{"formula": "bare (010)-oriented β-Ga₂O₃ surface", "case": "surface Ga atom (bonded to 3 O, and to N of the adsorbate; 0.2 Å below the adsorbate-free surface's top heavy atom) beside reacted trisilylamine (split into H8NSi3 (on Ga and O) and H (on Ga)), areal coverage of 0.73 per square nanometer", "xc": "PBEsol ΔSCF on r²SCAN+rVV10 geometries", "remark": "its lab check passed, but had no case like this; the surface is metastable, as it has a lower form; its calibration, in a metal, may not carry over; other products may be lower", "Ga 2p3/2 binding energy (referenced to the vacuum level of the adsorbate-free surface, calibrated to one measured line) [eV]": 1122.99}